Si(100)-(2×1) with two Cl atoms per dimer, one at each end, Si atom (in H2ISi; bonded to 2 H and I, and to Cl of the surface) of reacted SiH2I2 (split into ClH2ISi (with Cl from the slab, with no bond to the surface) and I (on Si)), coverage = 0.85/nm2
functional: r2SCAN+rVV10
remark: other products may be lower
Si–H bond length: 1.47 Å
Si–I bond length: 2.44 Å
adsorbate–surface Si–Cl bond length: 2.04 Å
height relative to the topmost heavy atom of the surface before adsorption: 3.6 Å

amorphous SiO₂ bearing 4.1 OH groups per square nanometer, Si atom (in C6H16NSi; bonded to 2 H and N, and to O of the surface) of reacted SiH3(NiPr2) (split into C6H16NSi (on O) and H (on Si)), coverage = 0.69/nm2
functional: r2SCAN+rVV10
remark: one small patch, and a learned potential made the glass; the surface is metastable, as it has a lower form; other products may be lower
Si–H bond length: 1.48 Å
Si–N bond length: 1.74 Å
adsorbate–surface Si–O bond length: 1.65 Å
height relative to the topmost heavy atom of the surface before adsorption: 0.6 Å